Simulation summary

PET-OMAD-S (machine-learned potential) gives the (010) surface of Sr2ZnWO6 (P21/c) (8.5 Å film) a surface energy of 1.12 J/m2.

DFT (PBE) gives zinc-blende cadmium(II) oxide(110) surface (t_film = 9.0 Å) (remark: doubtful: it includes the strain energy of another functional's geometry) a surface energy of 0.71 J/m2. When CdO (Fm-3m) is measured, the mean surface energy is 0.5 J/m² (rough surface enthalpy from heat of dissolution of powder, heat of solution calorimetry).

PET-MAD-S 1.6 (machine-learned potential) gives SnGeO4(100) surface (Cmmm, no. 65) (t_film = 9.7 Å) a surface energy of 1.36 J/m2.

DFT (LDA) predicts that the (100) surface of SnSb (P4/mmm) (18.6 Å film) (remark: doubtful: it includes the strain energy of another functional's geometry) has a surface energy of 0.60 J/m2.

DFT (PBE) predicts that zinc-blende aluminum nitride(110) surface (t_film = 9.3 Å) has a surface energy of 2.22 J/m2.

DFT (PBE) gives the (010) surface of CdSbS2Br (C2/m) (7.8 Å film) (remark: doubtful: it includes the strain energy of another functional's geometry) a surface energy of 0.15 J/m2.

CHGNet 0.3.0 (machine-learned potential) predicts that α-titanium(10-10) surface (P6_3/mmc, no. 194) (t_film = 15.1 Å) has a surface energy of 0.67 J/m2. Experimentally, Ti (P63/mmc) has a mean surface energy of 1.7 J/m².

DFT (PBEsol) predicts that Co2GeSi(001) surface (P2_1, no. 4) (t_film = 13.5 Å) has a surface energy of 2.22 J/m2.